First-principles data

Compound & Space group & Case & Functional & Work function [eV] \\
\hline
K2VBr6 & - & (111)-oriented film, about 12 Å thick (on the ordered crystal's own axes), with Rb for the outermost K & r²SCAN & 5.77 \\
GaSnTe & R-3m & sheet, 2 layers & r2SCAN+rVV10 & 4.41 \\
MoIr2 & - & (001)-oriented film, about 11 Å thick ({0001} on the underlying hexagonal axes), with Ni for the outermost Ir & vdW-DF2 & 4.39 \\
RuPdAs & F-43m & (110) facet, 6.1 Å film & GAM & 4.64 \\
Y3AuZn2 & P4/mmm & (110) facet, 10.0 Å film & r²SCAN & 3.54 \\
YPt4Ge & - & (001)-oriented film, about 14 Å thick (on the ordered crystal's own axes), with La for the outermost Y & HSE & 3.21 \\
MgIn2P2 & P6_3/mmc & (10-10) facet, 6.8 Å film & DFT-LDA & 4.88 \\
Sc3Ir2Sn & P4/mmm & (101) facet, 9.0 Å film & vdW-DF3-opt2 & 3.92 \\
AuCd-type MoPt & - & (110) facet, 5.8 Å film & HSEsol & 4.63 \\
MgScAu2Si2 & P-6m2 & (11-20) surface, 4.2 Å film & TM & 4.30 \\
Ti4CuZn & P4/mmm & (110) surface, 4.1 Å film & optPBE-vdW & 4.21 \\
BaGa5 & - & (10-10)-oriented film, about 8 Å thick & r²SCAN & 4.02 \\